Calculated properties

Crystal; Case; Method; Remark; Fermi-referenced Hf 4f binding energy of the solid minus the vacuum-referenced value for HfF₄ gas [eV]
amorphous HfO₂ sandwiched between TiN(001) electrodes with 5.2 additional O atoms/nm²; "Hf atom (bonded to 6 O at 1.97 to 2.33 Å and 1 N at 2.54 Å; 2.5 Å into the amorphous HfO2 from the electrode's outer plane) in a stack"; r2SCAN ΔSCF; "atoms' shifts narrowly missed their lab check; one small model of the interface; the stack has a lower, rebuilt form; the oxide's binding energies are probably too high"; -9.19